ScPd₅In₂ in #139
functional: TM
electronic DOS in a window of about ±0.2 eV centered on the Fermi energy: 0.327 states/eV per atom

HfCrRuAl in #216
functional: r²SCAN
cell parameter a: 6.278 Å
volumetric mass density: 9.624 g cm⁻³
mean NN distance: 2.718 Å
minimum first-shell distance around Ru: 2.718 Å
longest Ru–neighbour distance in the first coordination sphere: 2.718 Å

Cr3Se4 in R-3
functional: rSCAN
remark: doubtful: the average over energy may be far from the value at the Fermi level itself, and can even change the other way
electronic DOS in a window of about ±0.4 eV centered on the Fermi energy: 0.701 states/eV per atom

gamma-tungsten trioxide, [010], [001] shear strain component = +3%
functional: HISS
computed electronic band gap: 3.50 eV
experiment: unstrained WO3 (P21/c): band gap 2.6 eV

CoCu₃ in #59
functional: SevenNet-l3i5 (machine-learned potential)
remark: not the ground state; without LO-TO splitting
highest phonon wavenumber at q = 0 (without LO–TO splitting): 290 cm^-1

CrAsSe4 in C2/m, spins up-up-down
functional: r2SCAN+rVV10
maximum site-projected spin moment: 2.844 Bohr magnetons
ΔE relative to the FM-initialised state: 70.06 meV per Cr atom

Mo4Al2CN in P-31m
functional: r²SCAN
atomic volume: 13.0 A^3/atom

Sr4AuHg3 in Pmm2
functional: HSE12
computed electronic band gap: 0.00 eV

TiMnIrCu in #131
functional: PBEsol+SOC
magnetic moment per atom: 0.70 μ_B/atom

AgCd₂AlSe₄ in #1
functional: HSE
computed electronic band gap: 1.23 eV

LaCuGa3 in I4mm, +2% uniaxial strain along [110], other dimensions held
functional: MACE-MPA-0 (machine-learned potential)
E_strained − E_unstrained: 2.639 meV/atom
σ_uniaxial (tensile > 0): 2.103 GPa

CaNbO₂ in #166
functional: r²SCAN
computed electronic band gap: 0.00 eV

B₆As₅Sb in #6
functional: GLLB-SC
directional harmonic mean hole mass ⟨1/m_h*⟩⁻¹: 0.243 m0

Ta2PdPtGe2 in Pmc21
functional: MACE-MPA-0 (machine-learned potential)
G_H: 55.08 GPa
Young's modulus (Voigt–Reuss–Hill average): 151.4 GPa
ν_VRH: 0.374
polycrystalline longitudinal elastic wave velocity v_l: 4.414 km/s
transverse sound velocity v_t of the polycrystalline aggregate: 1.980 km/s
θ_D from elastic constants: 264.3 K

AlSe in Fm-3m
functional: HSE
formation energy: -0.46 eV/atom

Pd₂NiIn in #123, in the unit cell of Pd₂AuIn
functional: HSE
transverse sound velocity v_t of the polycrystalline aggregate: 2.023 km/s
θ_D from elastic constants: 263.9 K

PtCo₃Ga₄ in #146, spin polarisation off
functional: r²SCAN
atomic volume: 12.8 A^3/atom

Ag2Bi2ZrO4Se2 in I4/mmm
functional: BEEF-vdW
photon energy at which the absorption coefficient reaches 10 μm⁻¹: 1.519 eV
spectral reflectance at 589 nm: 34.50 %
refractive index at a wavelength of 589 nm: 3.702
refractive index at a wavelength of 193 nm: 1.680
extinction coefficient at 193 nm: 2.018

VPtSSe₃ in #156, in the unit cell of TaPtSSe₃
functional: r2SCAN+D3(BJ)
mean NN distance: 2.472 Å
avg. NN distance at the V site (6 neighbors): 2.485 Å

zirconium monosulfide in #129, +1% axial strain in the [100] direction
functional: HSE
electronic DOS in a window of about ±0.2 eV centered on the Fermi energy: 0.477 states/eV per atom
average electron speed at the Fermi level: 6.138 10⁵ m/s

C₁₂H₄F₄I₂O₂ in #2
functional: PET-MAD-S 1.6+D3(BJ) (machine-learned potential)
G_H: 3.87 GPa
Young's modulus (Voigt–Reuss–Hill average): 10.28 GPa
ν_VRH: 0.327

Zn₃WN₄ in #121
functional: GGA-PBEsol
bulk modulus B: 161 GPa

Sr₃Ir₂CrO₉ in #63
functional: PBE+U
cell parameter a: 5.627 Å
cell parameter along the b axis: 9.731 Å
c-axis lattice parameter: 14.09 Å

FeCoNi5 in R3m
functional: r²SCAN
magnetic moment per atom: 1.15 μ_B/atom